formula  space group  system  theory  lowest zone-centre optic mode frequency (negative when imaginary) [cm-1]  average high-frequency dielectric constant
ordered Hf0.5Zr0.5O2  P-4m2, #115  -2% strain applied along the [001] axis  DFT (PBEsol)  113.4  5.414